crystal, symmetry, method, mean atomic volume [Å^3/atom]
tetragonal Ag5SnSb, P4/mmm, r2SCAN+SOC, 20.8